DFT results

* BaZnSnSe4 (space group P4mm): r²SCAN D_calc 5.49 g/cc, decomposition energy (negative if stable) 218 meV per atom, cohesive energy per atom 3.33 eV per atom, DOS(E_F) 0.19 per eV per atom; vs experiment: BaZnSnSe4 (orthorhombic): density 5.081 g/cm³ (calculated from X-ray cell)